First-principles data

WMoS3Se (space group P3m1, #156), -0.8% biaxial strain in the (0001) plane by rev-vdW-DF2 => average volume per atom 18.4 Å³/atom
ordered Cs0.5Rb0.5F (space group P4/mmm, #123) by PBE => average volume per atom 26.8 Å³/atom